First-principles data

OH-terminated α-cristobalite SiO<sub>2</sub>(101) bearing 4.9 single Si–OH groups per square nanometer, N atom (in C9H16HfN2; bonded to 2 C and Hf; accepting an H bond from O) of the adsorbed product of the step O-Hf(C5H5)(NMe2)2* + H → O-Hf(C5H5)(NMe2)(NMeCH2)* + H2 (earlier: HfCp(NMe2)3 binds at O-H and loses NMe2 as HNMe2), at a coverage of 0.61/nm² | PBEsol ΔSCF on r²SCAN+rVV10 geometries (remark: not checked against measurements; the product may have lower forms) | N 1s core-level shift (CLS) from the N site with 2 C and one Hf as bonded neighbors in gas-phase Hf(C5H5)(NMe2)3: 0.50 eV